interstitial H near the interface of amorphous Al2O3 on bixbyite In2O3(001), 2.6 Å into the bixbyite In2O3 from interface 2, bonded to 1 O at charge +1, bonded to 1 Al + 1 In at charge -1 by HISS (remark: one site in one model; one charge is only metastable; the same calculation in HSE06 missed its lab check) => transition level above valence band of bixbyite In2O3 (+1/0) 6.07 eV